Calculated properties

- gas-phase reaction BH2F → BH2 + F: a collision-limit estimate on ωB97M(2)//PBE0-D3(BJ) (remark: not checked against measurements) log10 of an upper bound on the high-pressure rate constant in s⁻¹ (200 °C) -60.9, log10 of an upper bound on the high-pressure rate constant in s⁻¹ (300 °C) -47.3, log10 of an upper bound on the high-pressure rate constant in s⁻¹ (400 °C) -37.7
- TiAl3 (titanium trialuminide) [I4/mmm, #139], vacancy-assisted Ni migration, on Al's site, paired with a vacancy of Al: r2SCAN meta-GGA Bader charge of Ni (in the lowest state) -1.67 e, magnetic moment of Ni (in the lowest state) 0.05 μB, relaxation volume (in the lowest state) -8.1 Å³, shortest Ni-Al distance (in the lowest state) 2.57 Å, shortest Ni-Ti distance (in the lowest state) 2.76 Å
- a-InGaZnO4 obtained at a quenching rate of 270 K ps⁻¹, Ga atom (bonded to 4 O; 3.32 Å from the defect) at an O vacancy holding one H (charge +1; as H on metal; the missing O was bonded to 2 In, 1 Ga and 1 Zn; nearest metals Ga at 1.8 Å, Zn at 2.2 Å, In at 2.6 Å, In at 2.8 Å and Ga at 3.3 Å): LAK on r²SCAN geometries (remark: such values missed their lab check; a learned potential made the glass) quadrupole coupling C_Q of ⁷¹Ga 13.6 MHz
- AlN(10-10), with one NH2 on each top Al and one H on each top N, after adsorbing 4.3 HF per nm², 0.93 nm² cell: rev-vdW-DF2//r²SCAN+rVV10 shift of the vacuum level from the unmodified surface (against the potential deep in the slab) -0.31 eV
- amorphous Al2O3 surface with an OH density of 7.2 nm⁻², HfI4 adsorbed, 1.11 nm² cell: transition-state theory on optB88-vdW//r²SCAN+rVV10 (remark: not checked against measurements; includes a surface proton's move; one patch of a glass that a learned potential made; the slab has a lower form) Arrhenius activation energy of molecular desorption (250 °C) 2.06 eV, log10 of the rate constant of molecular desorption in s⁻¹ (150 °C) -5.8, log10 of the rate constant of molecular desorption in s⁻¹ (250 °C) -1.1, log10 of the rate constant of molecular desorption in s⁻¹ (350 °C) 2.1, log10 of the rate constant of molecular desorption in s⁻¹ (450 °C) 4.4
- the gas-phase dissociation CoCp2⁻ → CoCp⁻ + Cp: ωB97M-V//ωB97X-D3(BJ) (remark: not checked against measurements; a structure keeps a stray imaginary mode) dissociation energy at 0 K 3.70 eV
- vacuum-separated Hf0.5Zr0.5O2 (100) slab containing 7 cation layers and constructed from the monoclinic structure (space group P21/c), Hf and Zr in alternate planes, bare: HSE06 on r²SCAN+rVV10 geometries (remark: this method missed its lab check; the k-mesh can miss a band edge) ionisation energy (from the bulk band edge, face with the higher vacuum level) 8.56 eV, ionisation energy (from the bulk band edge, face with the lower vacuum level) 8.31 eV
- the gas-phase dissociative ionization e⁻ + W(CO)2(NH3) → W(CO)(NH3) + CO⁺ + 2 e⁻: r²SCAN-D4//ωB97X-D3(BJ) (remark: not checked against measurements) thermochemical threshold energy at 0 K 16.69 eV
- isolated Sn⁰–Pb⁰ atom pair, lowest electronic state found, head-on collision, by centre-of-mass energy: scalar-relativistic MP2 (remark: not checked against measurements; lacks spin-orbit coupling, which matters here) distance of closest approach (at 1 eV) 2.082 Å, distance of closest approach (at 3 eV) 1.974 Å, distance of closest approach (at 10 eV) 1.782 Å, distance of closest approach (at 30 eV) 1.554 Å, distance of closest approach (at 100 eV) 1.283 Å
- amorphous InZnO_x (In/Zn = 5/1), In atom (bonded to 5 O; 3.72 Å from the defect) at an O vacancy (charge +2; the missing O was bonded to 1 In and 2 Zn; nearest metals In at 2.4 Å, Zn at 2.4 Å, Zn at 2.7 Å, In at 3.6 Å and In at 3.7 Å): LAK on r²SCAN geometries (remark: such values missed their lab check, which had only other elements; a learned potential made the glass) quadrupole coupling C_Q of ¹¹⁵In 225 MHz
- a-Si3N4 with an areal density of 4.3 per nm² for NH2 and 4.3 per nm² for NH, reaction N-H* + Ru(tmm)(CO)3 → N-Ru(CO)3(tmm·H)* (Ru(tmm)(CO)3 = tricarbonyl(trimethylenemethane)ruthenium) at a full inhibitor layer of CF3COOH (bound by CF3COOH + NH2* → C2O2F3* + NH3; 3.4 per nm²), less one molecule per cell,, 1.16 nm² cell, gas at 10 Pa: transition-state theory on rev-vdW-DF2//r²SCAN+rVV10 (remark: not checked against measurements; from a constrained structure, not a true saddle; its edge-sharing tetrahedra may be unusually reactive; one patch of a glass that a learned potential made; the product can fall back, so it assumes a further step that takes 1 s; the slab has a lower form; the true top may be higher; with estimated vibrations) log10 of the net rate per site in s⁻¹, ignoring competing reactions (150 °C) -16.1, log10 of the net rate per site in s⁻¹, ignoring competing reactions (250 °C) -15.6, log10 of the net rate per site in s⁻¹, ignoring competing reactions (350 °C) -15.3
- GaSb (gallium(III) antimonide): DFT (PBEsol) lattice constant a 6.127 Å; vs observed: a = 6.096 Å (zincblende, 298 K)
- reaction Ru(acac)* + O* → Ru* + CH3C(O)2CHC(CH3)O* on Ru(10-15), acac: acetylacetonate: optB88-vdW//rev-vdW-DF2 (remark: this method puts whole depositions too far uphill) reaction energy (each species adsorbed separately) 0.88 eV
- Na_i in amorphous Si3N4, charge +1, mean over cells: r2SCAN meta-GGA (remark: a learned potential made the glass; the guest binds to a flaw of the glass in some cells) Bader charge of Na (at the start of migration) 0.87 e, net spin moment (at the start of migration) 0 μB, distance from Na to its nearest atom (at the start of migration) 2.32 Å, strain energy of the glass (at the start of migration) 0.41 eV
- one Al atom on suspended graphene with a C mono-vacancy under 2% tensile biaxial strain: r²SCAN+rVV10 (remark: not checked against measurements; leaving the opening costs more) barrier to pass through the sheet from where it lands 0.56 eV
- V_O+H+F near the interface of amorphous Al2O3 on amorphous InGaZn4O7, 0.2 Å into the amorphous Al2O3 from interface 1: HISS (remark: one site in one model; the same calculation in HSE06 missed its lab check) transition level above valence band of amorphous InGaZn4O7 (+2/0) 3.37 eV